formula & symmetry & case & functional & remark & atomic volume [A^3/atom] \\
\hline
In$_{5}$AlP$_{5}$Sb & P3m1 & uniaxially strained by +1% along [1-100] & vdW-DF2 & - & 29 \\
Ba$_{2}$SrHf$_{3}$O$_{9}$ & P4/mmm & - & DFT-PBEsol & - & 14 \\
PdAu$_{4}$Ag$_{3}$ & I4/mmm & ε$_{biax}$ = -1.2% in the (001) plane & DFT-PBEsol & - & 16 \\
MnCoPd2Ni2 & P2/m & -0.75% uniaxial strain along [010] & DFT-r2SCAN & - & 13 \\
Sc2O & P-3m1 & - & BLYP & - & 16 \\
HfAlCN & P3m1 & - & DFT-PBEsol & - & 11 \\
MgCd$_{4}$Zn$_{2}$Te$_{7}$ & Imm2 & - & DFT-PBEsol & - & 32 \\
KCN & Pmmn & - & MACE-MPA-0 (machine-learned potential) & doubtful: it relaxed to a cell whose proportions differ from the given one's by over 8% & 23 \\